Simulation summary

crystal; case; functional; remark; ionization potential (IP) on the positive-polarization side [eV]; IE of the P⁻ face [eV]; depth of the conduction band minimum below the vacuum level of the positive polar face [eV]; electron affinity (negative polarization face) [eV]; theoretical energy gap (counting any surface states) [eV]
free-standing HfO2 slab (parent phase: polar orthorhombic Pca21, orientation: (011), cation layers: 7); polar axis c, bare; HSE06 on r2SCAN+rVV10 geometries; "not checked against measurements; it may have no barrier to the lower form; only metastable; the k-mesh can miss a band edge"; 4.79; 6.99; 1.52; 3.72; 3.27